Calculated properties

When Ca2GaSb in Amm2 is calculated with PBEsol, the energy of formation is -0.73 eV/atom.
When PbSc2ZrO6 in R32 is calculated with PBEsol, the energy of formation is -2.91 eV/atom.
We ran optB88-vdW on WSnS4 in P3m1 and found that its energy of formation is -0.52 eV/atom.
When GaBNSb in P3m1 is calculated with SevenNet-0 (machine-learned potential), the energy of formation is 0.02 eV/atom.